Computed values

[r²SCAN] monoclinic Ru3OsTa4 (space group C2, monoclinic): mean interatomic distance between ruthenium and its 14 nearest neighbouring atoms = 2.935 Å, mean interatomic distance between osmium and its 14 nearest neighbouring atoms = 2.937 Å
[r²SCAN] monoclinic RuOs3Ta4 (space group C2, monoclinic): mean interatomic distance between ruthenium and its 14 nearest neighbouring atoms = 2.939 Å, mean interatomic distance between osmium and its 14 nearest neighbouring atoms = 2.940 Å